r2SCAN+U gives BaMn4O8 (I4/m) a Mn magnetic moment of 3.09 μB.
r2SCAN gives NiIr2F9 (P321) a Ni magnetic moment of 1.72 μB and an Ir magnetic moment of 0.27 μB.
r2SCAN+rVV10 predicts that TaSeS (P-3m1) has a Ta magnetic moment of 0.34 μB and a S magnetic moment of 0.04 μB.